Computed values

According to GGA-PBEsol, ordered Fe2As0.5P0.5 [P4mm, #99] (under biaxial strain of +2.4% in the (001) plane) has a lattice strain perpendicular to the (001) planes of -1.702 %.

At the HSEsol level, AlN [P-6m2] shows a calculated bandgap energy of 1.19 eV. In the lab, AlN (adamantine, P63mc) shows a band gap of 6.2 eV (300 K).